| compound | symmetry | case | functional | remark | result |
|---|---|---|---|---|---|
| tungsten mononitride (WN) | Pm3̄m | V_N–B complex, B next to 6 W, including the vacancy's formation, B taken from α-rhombohedral B, removed N referred to the pure element | PBEsol on rescaled r²SCAN geometries | not checked against measurements; a site further from the vacancy may bind it more | E_sol (no ZPE) 3.01 eV |
| amorphous Sc₂O₃ with one added Ru atom | - | charge +2, Fermi level at mid-gap, mean over cells' lowest sites | r2SCAN | not checked against measurements; a learned potential made the glass; the glass settled further in some cells | incorporation energy with respect to bulk Ru 2.61 eV; incorporation energy relative to an isolated Ru atom -3.66 eV |
| an extra Au atom in fluorosilicate glass (SiOF) with 7% F | - | charge -1, Fermi level at mid-gap, mean over cells' lowest sites | PBEsol on r²SCAN geometries | not checked against measurements; the glass is a bond-switching model | incorporation energy with respect to bulk Au 3.88 eV; incorporation energy relative to an isolated Au atom 0.15 eV |
| molybdenum phosphide (MoP) | P6̄m2 | V_P–B complex, B next to 6 Mo, including the vacancy's formation, B taken from B2H6 with release of H2, removed P referred to the pure element | r²SCAN+rVV10 on rescaled r²SCAN geometries | not checked against measurements | E_sol (no ZPE) 1.30 eV; impurity solution energy after r2SCAN zero-point correction 0.94 eV |